Calculated properties

| formula | space group | system | functional | cell volume per atom [Å3/atom] |
|---|---|---|---|---|
| CoNiS$_4$ | P2$_1$/c, monoclinic | - | DFT-r2SCAN | 15 |
| InHgBa | Imm2, orthorhombic | - | DFT-r2SCAN | 32 |
| GdNaCl$_4$ | P$\bar{1}$, triclinic | - | r2SCAN+rVV10 | 25 |
| Mn$_2$Rb$_3$F$_9$ | Cm, monoclinic | - | r2SCAN+U+rVV10 | 16 |
| RuYCa$_2$O$_6$ | P2$_1$, monoclinic | - | DFT-r2SCAN | 13 |
| PtZrAs | P$\bar{6}$2m, hexagonal | ISPIN = 1 | r2SCAN+rVV10 | 17 |
| Cs4AuCl5 | Amm2 | - | r2SCAN+rVV10 | 33 |
| Mn$_2$CuSrO$_6$ | C2/m, monoclinic | - | DFT-PBE | 13 |